First-principles data

According to Boltzmann equation in r2SCAN, with O's mass set to 4, beta-Ga2O3 (C2/m) (temperature: 300, mass of: O, mass: 4.0) has a wave-like tunneling fraction of the lattice thermal conductivity at room temperature from the Boltzmann transport equation in r2SCAN with the mass of one element altered of 0.70 %, a four-phonon scattering fraction for heat-carrying modes at room temperature from the Boltzmann transport equation with r2SCAN and an altered atomic mass for one element of 3.8 %, a phonon MFP at 50% κ<sub>L</sub> accumulation at room temperature from the r2SCAN BTE with the atomic mass of one element modified of 89.1 nm, a lattice thermal conductivity along the a axis at room temperature from the Boltzmann transport equation in r2SCAN with the atomic mass of one element changed of 22.33 W/(m K), a r2SCAN lattice thermal conductivity κ<sub>lat</sub> in the b direction at room temperature from the Boltzmann transport equation with one element's mass altered of 38.21 W/(m K) and a phonon thermal conductivity in the c direction at room temperature from the BTE with r2SCAN force constants and one element assigned a different mass of 28.25 W/(m K).
At the Boltzmann equation in r2SCAN, with Cs's mass set to 39.1 level, Cs<sub>2</sub>K<sub>2</sub>Cd<sub>3</sub>O<sub>5</sub> (No. 2) (temperature: 300, mass of: Cs, mass: 39.1) shows a wave-like tunneling fraction of the lattice thermal conductivity at room temperature from the Boltzmann transport equation in r2SCAN with the mass of one element altered of 31.30 %, a four-phonon scattering fraction for heat-carrying modes at room temperature from the Boltzmann transport equation with r2SCAN and an altered atomic mass for one element of 11.4 %, a phonon MFP at 50% κ<sub>L</sub> accumulation at room temperature from the r2SCAN BTE with the atomic mass of one element modified of 14.8 nm, a lattice thermal conductivity along the a axis at room temperature from the Boltzmann transport equation in r2SCAN with the atomic mass of one element changed of 1.09 W/(m K), a r2SCAN lattice thermal conductivity κ<sub>lat</sub> in the b direction at room temperature from the Boltzmann transport equation with one element's mass altered of 1.02 W/(m K) and a phonon thermal conductivity in the c direction at room temperature from the BTE with r2SCAN force constants and one element assigned a different mass of 1.27 W/(m K).
According to Boltzmann equation in r2SCAN+rVV10, with Si's mass set to 72.6, chalcopyrite BeSiAs<sub>2</sub> (temperature: 300, mass of: Si, mass: 72.6) has a wave-like tunneling fraction of the lattice thermal conductivity at room temperature from the Boltzmann transport equation in r2SCAN with the mass of one element altered of 0.30 %, a four-phonon scattering fraction for heat-carrying modes at room temperature from the Boltzmann transport equation with r2SCAN and an altered atomic mass for one element of 5.7 %, a phonon MFP at 50% κ<sub>L</sub> accumulation at room temperature from the r2SCAN BTE with the atomic mass of one element modified of 621.3 nm, a lattice thermal conductivity along the a axis at room temperature from the Boltzmann transport equation in r2SCAN with the atomic mass of one element changed of 60.95 W/(m K), a r2SCAN lattice thermal conductivity κ<sub>lat</sub> in the b direction at room temperature from the Boltzmann transport equation with one element's mass altered of 60.95 W/(m K) and a phonon thermal conductivity in the c direction at room temperature from the BTE with r2SCAN force constants and one element assigned a different mass of 59.53 W/(m K).
At the Boltzmann equation in r2SCAN, with Si's mass set to 72.6 level, Li<sub>4</sub>Ca<sub>2</sub>MgSi<sub>2</sub>N<sub>6</sub> (No. 12) (temperature: 300, mass of: Si, mass: 72.6) shows a wave-like tunneling fraction of the lattice thermal conductivity at room temperature from the Boltzmann transport equation in r2SCAN with the mass of one element altered of 5.00 %, a four-phonon scattering fraction for heat-carrying modes at room temperature from the Boltzmann transport equation with r2SCAN and an altered atomic mass for one element of 6.0 %, a phonon MFP at 50% κ<sub>L</sub> accumulation at room temperature from the r2SCAN BTE with the atomic mass of one element modified of 34.7 nm, a lattice thermal conductivity along the a axis at room temperature from the Boltzmann transport equation in r2SCAN with the atomic mass of one element changed of 7.91 W/(m K), a r2SCAN lattice thermal conductivity κ<sub>lat</sub> in the b direction at room temperature from the Boltzmann transport equation with one element's mass altered of 7.59 W/(m K) and a phonon thermal conductivity in the c direction at room temperature from the BTE with r2SCAN force constants and one element assigned a different mass of 8.78 W/(m K).
At the Boltzmann equation in r2SCAN, with Sn's mass set to 28.1 level, Al2SnO5 (P-1) (temperature: 300, grain: 20, mass of: Sn, mass: 28.1) shows a wave-like tunneling fraction of the lattice thermal conductivity at room temperature from the Boltzmann transport equation in r2SCAN with the mass of one element altered of 5.74 %, a four-phonon scattering fraction for heat-carrying modes at room temperature from the Boltzmann transport equation with r2SCAN and an altered atomic mass for one element of 2.6 %, a phonon MFP at 50% κ<sub>L</sub> accumulation at room temperature from the r2SCAN BTE with the atomic mass of one element modified of 83.2 nm, a lattice thermal conductivity along the a axis at room temperature from the Boltzmann transport equation in r2SCAN with the atomic mass of one element changed of 17.07 W/(m K), a r2SCAN lattice thermal conductivity κ<sub>lat</sub> in the b direction at room temperature from the Boltzmann transport equation with one element's mass altered of 11.03 W/(m K) and a phonon thermal conductivity in the c direction at room temperature from the BTE with r2SCAN force constants and one element assigned a different mass of 13.86 W/(m K).
According to Boltzmann equation in r2SCAN, with In's mass set to 40, In<sub>2</sub>O(PO<sub>4</sub>) (No. 2) (temperature: 300, mass of: In, mass: 40.0) has a wave-like tunneling fraction of the lattice thermal conductivity at room temperature from the Boltzmann transport equation in r2SCAN with the mass of one element altered of 8.88 %, a four-phonon scattering fraction for heat-carrying modes at room temperature from the Boltzmann transport equation with r2SCAN and an altered atomic mass for one element of 9.3 %, a phonon MFP at 50% κ<sub>L</sub> accumulation at room temperature from the r2SCAN BTE with the atomic mass of one element modified of 24.4 nm, a lattice thermal conductivity along the a axis at room temperature from the Boltzmann transport equation in r2SCAN with the atomic mass of one element changed of 5.22 W/(m K), a r2SCAN lattice thermal conductivity κ<sub>lat</sub> in the b direction at room temperature from the Boltzmann transport equation with one element's mass altered of 6.49 W/(m K) and a phonon thermal conductivity in the c direction at room temperature from the BTE with r2SCAN force constants and one element assigned a different mass of 4.30 W/(m K).
According to Boltzmann equation in r2SCAN+rVV10, with Al's mass set to 62, In2AlSb3 (I-4m2) (temperature: 300, mass of: Al, mass: 62.0) has a wave-like tunneling fraction of the lattice thermal conductivity at room temperature from the Boltzmann transport equation in r2SCAN with the mass of one element altered of 0.65 %, a four-phonon scattering fraction for heat-carrying modes at room temperature from the Boltzmann transport equation with r2SCAN and an altered atomic mass for one element of 20.6 %, a phonon MFP at 50% κ<sub>L</sub> accumulation at room temperature from the r2SCAN BTE with the atomic mass of one element modified of 215.1 nm, a lattice thermal conductivity along the a axis at room temperature from the Boltzmann transport equation in r2SCAN with the atomic mass of one element changed of 12.97 W/(m K), a r2SCAN lattice thermal conductivity κ<sub>lat</sub> in the b direction at room temperature from the Boltzmann transport equation with one element's mass altered of 12.97 W/(m K) and a phonon thermal conductivity in the c direction at room temperature from the BTE with r2SCAN force constants and one element assigned a different mass of 8.19 W/(m K).
At the Boltzmann equation in r2SCAN+rVV10, with Hg's mass set to 69.7 level, HgGa<sub>4</sub>Sb<sub>4</sub>Te (No. 8) (temperature: 300, mass of: Hg, mass: 69.7) shows a wave-like tunneling fraction of the lattice thermal conductivity at room temperature from the Boltzmann transport equation in r2SCAN with the mass of one element altered of 2.00 %, a four-phonon scattering fraction for heat-carrying modes at room temperature from the Boltzmann transport equation with r2SCAN and an altered atomic mass for one element of 26.0 %, a phonon MFP at 50% κ<sub>L</sub> accumulation at room temperature from the r2SCAN BTE with the atomic mass of one element modified of 72.3 nm, a lattice thermal conductivity along the a axis at room temperature from the Boltzmann transport equation in r2SCAN with the atomic mass of one element changed of 4.80 W/(m K), a r2SCAN lattice thermal conductivity κ<sub>lat</sub> in the b direction at room temperature from the Boltzmann transport equation with one element's mass altered of 6.39 W/(m K) and a phonon thermal conductivity in the c direction at room temperature from the BTE with r2SCAN force constants and one element assigned a different mass of 4.72 W/(m K).
According to Boltzmann equation in r2SCAN, with Li's mass set to 63.5, Li2InAlTe4 (I-4) (temperature: 300, mass of: Li, mass: 63.5) has a wave-like tunneling fraction of the lattice thermal conductivity at room temperature from the Boltzmann transport equation in r2SCAN with the mass of one element altered of 1.83 %, a four-phonon scattering fraction for heat-carrying modes at room temperature from the Boltzmann transport equation with r2SCAN and an altered atomic mass for one element of 16.0 %, a phonon MFP at 50% κ<sub>L</sub> accumulation at room temperature from the r2SCAN BTE with the atomic mass of one element modified of 88.4 nm, a lattice thermal conductivity along the a axis at room temperature from the Boltzmann transport equation in r2SCAN with the atomic mass of one element changed of 2.94 W/(m K), a r2SCAN lattice thermal conductivity κ<sub>lat</sub> in the b direction at room temperature from the Boltzmann transport equation with one element's mass altered of 2.94 W/(m K) and a phonon thermal conductivity in the c direction at room temperature from the BTE with r2SCAN force constants and one element assigned a different mass of 3.72 W/(m K).
According to Boltzmann equation in r2SCAN, with Ag's mass set to 63.5, Ag<sub>2</sub>ZnSnS<sub>4</sub> (No. 121) (temperature: 300, mass of: Ag, mass: 63.5) has a wave-like tunneling fraction of the lattice thermal conductivity at room temperature from the Boltzmann transport equation in r2SCAN with the mass of one element altered of 10.65 %, a four-phonon scattering fraction for heat-carrying modes at room temperature from the Boltzmann transport equation with r2SCAN and an altered atomic mass for one element of 34.6 %, a phonon MFP at 50% κ<sub>L</sub> accumulation at room temperature from the r2SCAN BTE with the atomic mass of one element modified of 16.4 nm, a lattice thermal conductivity along the a axis at room temperature from the Boltzmann transport equation in r2SCAN with the atomic mass of one element changed of 1.70 W/(m K), a r2SCAN lattice thermal conductivity κ<sub>lat</sub> in the b direction at room temperature from the Boltzmann transport equation with one element's mass altered of 1.70 W/(m K) and a phonon thermal conductivity in the c direction at room temperature from the BTE with r2SCAN force constants and one element assigned a different mass of 1.16 W/(m K).
According to Boltzmann equation in r2SCAN, with Sr's mass set to 40, matsubaraite (Sr<sub>4</sub>Ti<sub>5</sub>Si<sub>4</sub>O<sub>22</sub>) (No. 12) (temperature: 300, mass of: Sr, mass: 40.0) has a wave-like tunneling fraction of the lattice thermal conductivity at room temperature from the Boltzmann transport equation in r2SCAN with the mass of one element altered of 19.21 %, a four-phonon scattering fraction for heat-carrying modes at room temperature from the Boltzmann transport equation with r2SCAN and an altered atomic mass for one element of 10.6 %, a phonon MFP at 50% κ<sub>L</sub> accumulation at room temperature from the r2SCAN BTE with the atomic mass of one element modified of 23.5 nm, a lattice thermal conductivity along the a axis at room temperature from the Boltzmann transport equation in r2SCAN with the atomic mass of one element changed of 3.63 W/(m K), a r2SCAN lattice thermal conductivity κ<sub>lat</sub> in the b direction at room temperature from the Boltzmann transport equation with one element's mass altered of 6.39 W/(m K) and a phonon thermal conductivity in the c direction at room temperature from the BTE with r2SCAN force constants and one element assigned a different mass of 4.04 W/(m K).
According to Boltzmann equation in r2SCAN, with Zn's mass set to 24.3, MgZnTi<sub>2</sub>O<sub>6</sub> (No. 146) (temperature: 300, mass of: Zn, mass: 24.3) has a wave-like tunneling fraction of the lattice thermal conductivity at room temperature from the Boltzmann transport equation in r2SCAN with the mass of one element altered of 7.58 %, a four-phonon scattering fraction for heat-carrying modes at room temperature from the Boltzmann transport equation with r2SCAN and an altered atomic mass for one element of 8.7 %, a phonon MFP at 50% κ<sub>L</sub> accumulation at room temperature from the r2SCAN BTE with the atomic mass of one element modified of 42.0 nm, a lattice thermal conductivity along the a axis at room temperature from the Boltzmann transport equation in r2SCAN with the atomic mass of one element changed of 8.54 W/(m K), a r2SCAN lattice thermal conductivity κ<sub>lat</sub> in the b direction at room temperature from the Boltzmann transport equation with one element's mass altered of 8.54 W/(m K) and a phonon thermal conductivity in the c direction at room temperature from the BTE with r2SCAN force constants and one element assigned a different mass of 7.55 W/(m K).
At the Boltzmann equation in r2SCAN, with Hg's mass set to 65.4 level, ordered Mg<sub>0.5</sub>Hg<sub>0.5</sub>Te (No. 122) (temperature: 300, mass of: Hg, mass: 65.4) shows a wave-like tunneling fraction of the lattice thermal conductivity at room temperature from the Boltzmann transport equation in r2SCAN with the mass of one element altered of 5.19 %, a four-phonon scattering fraction for heat-carrying modes at room temperature from the Boltzmann transport equation with r2SCAN and an altered atomic mass for one element of 35.7 %, a phonon MFP at 50% κ<sub>L</sub> accumulation at room temperature from the r2SCAN BTE with the atomic mass of one element modified of 73.2 nm, a lattice thermal conductivity along the a axis at room temperature from the Boltzmann transport equation in r2SCAN with the atomic mass of one element changed of 1.83 W/(m K), a r2SCAN lattice thermal conductivity κ<sub>lat</sub> in the b direction at room temperature from the Boltzmann transport equation with one element's mass altered of 1.83 W/(m K) and a phonon thermal conductivity in the c direction at room temperature from the BTE with r2SCAN force constants and one element assigned a different mass of 1.75 W/(m K).
At the Boltzmann equation in r2SCAN+rVV10, with Cd's mass set to 200.6 level, spinel CdIn<sub>2</sub>S<sub>4</sub> (temperature: 300, mass of: Cd, mass: 200.6) shows a wave-like tunneling fraction of the lattice thermal conductivity at room temperature from the Boltzmann transport equation in r2SCAN with the mass of one element altered of 6.67 %, a four-phonon scattering fraction for heat-carrying modes at room temperature from the Boltzmann transport equation with r2SCAN and an altered atomic mass for one element of 9.1 %, a phonon MFP at 50% κ<sub>L</sub> accumulation at room temperature from the r2SCAN BTE with the atomic mass of one element modified of 124.9 nm, a lattice thermal conductivity along the a axis at room temperature from the Boltzmann transport equation in r2SCAN with the atomic mass of one element changed of 5.07 W/(m K), a r2SCAN lattice thermal conductivity κ<sub>lat</sub> in the b direction at room temperature from the Boltzmann transport equation with one element's mass altered of 5.07 W/(m K) and a phonon thermal conductivity in the c direction at room temperature from the BTE with r2SCAN force constants and one element assigned a different mass of 5.07 W/(m K).
At the Boltzmann equation in r2SCAN, with Lu's mass set to 45 level, SrLu<sub>2</sub>O<sub>4</sub> (No. 63) (temperature: 300, grain: 20, mass of: Lu, mass: 45.0) shows a wave-like tunneling fraction of the lattice thermal conductivity at room temperature from the Boltzmann transport equation in r2SCAN with the mass of one element altered of 3.89 %, a four-phonon scattering fraction for heat-carrying modes at room temperature from the Boltzmann transport equation with r2SCAN and an altered atomic mass for one element of 7.5 %, a phonon MFP at 50% κ<sub>L</sub> accumulation at room temperature from the r2SCAN BTE with the atomic mass of one element modified of 26.2 nm, a lattice thermal conductivity along the a axis at room temperature from the Boltzmann transport equation in r2SCAN with the atomic mass of one element changed of 14.05 W/(m K), a r2SCAN lattice thermal conductivity κ<sub>lat</sub> in the b direction at room temperature from the Boltzmann transport equation with one element's mass altered of 7.60 W/(m K) and a phonon thermal conductivity in the c direction at room temperature from the BTE with r2SCAN force constants and one element assigned a different mass of 7.87 W/(m K).
At the Boltzmann equation in r2SCAN, with Zr's mass set to 175 level, Lu2ZrO5 (Cmcm) (temperature: 300, mass of: Zr, mass: 175.0) shows a wave-like tunneling fraction of the lattice thermal conductivity at room temperature from the Boltzmann transport equation in r2SCAN with the mass of one element altered of 2.96 %, a four-phonon scattering fraction for heat-carrying modes at room temperature from the Boltzmann transport equation with r2SCAN and an altered atomic mass for one element of 6.2 %, a phonon MFP at 50% κ<sub>L</sub> accumulation at room temperature from the r2SCAN BTE with the atomic mass of one element modified of 64.1 nm, a lattice thermal conductivity along the a axis at room temperature from the Boltzmann transport equation in r2SCAN with the atomic mass of one element changed of 12.21 W/(m K), a r2SCAN lattice thermal conductivity κ<sub>lat</sub> in the b direction at room temperature from the Boltzmann transport equation with one element's mass altered of 8.38 W/(m K) and a phonon thermal conductivity in the c direction at room temperature from the BTE with r2SCAN force constants and one element assigned a different mass of 13.87 W/(m K).